First-principles data

clean Ge-terminated Si(001)-(2×1), reaction AsH3(g) → AsH2* + H* (dissociative adsorption) at the two atoms of one dimer (bare Ge and bare Ge), 2.36 nm² simulation cell
functional: r²SCAN+rVV10
R(As-Ge) in the transition-state geometry, new bond: 2.47 Å
R(H-Ge) in the transition-state geometry, new bond: 2.02 Å
R(As-H) in the transition-state geometry, bond broken: 1.69 Å
lower limit of the transition-state imaginary frequency: 861 1/cm

clean Si0.75Ge0.25(001)-2×1, strained to the lattice of Si (−1.0%), reaction AsH3(g) → AsH2* + H* (dissociative adsorption) at the two atoms of one dimer (bare Ge and bare Ge), 2.36 nm² cell
functional: r²SCAN+rVV10
remark: one random arrangement of the alloy
R(As-Ge) in the transition-state geometry, new bond: 2.47 Å
R(H-Ge) in the transition-state geometry, new bond: 2.01 Å
R(As-H) in the transition-state geometry, bond broken: 1.70 Å
lower limit of the transition-state imaginary frequency: 861 1/cm

clean Ge(111)-2×2 with adatoms, reaction AsH3(g) → AsH2* + H* (dissociative adsorption; AsH2 goes to the Ge adatom and H to the Ge rest atom) at an adatom and the nearest rest atom (bare Ge and bare Ge), 1.66 nm² cell
functional: r²SCAN+rVV10
R(As-Ge) in the transition-state geometry, new bond: 2.62 Å
R(H-Ge) in the transition-state geometry, new bond: 1.91 Å
R(As-H) in the transition-state geometry, bond broken: 1.73 Å
lower limit of the transition-state imaginary frequency: 338 1/cm